We ran r2SCAN meta-GGA on As substituting for Te (site 4 of 4) in Cd5ZnTe6 (R3) (1 in 12) and found that its a is 7.853 Å, its unit cell dimension c is 22.52 Å, its average distance from the dopant site to its 4 nearest neighbors is 2.590 Å and its relative change in volume per atom is -1.910 %.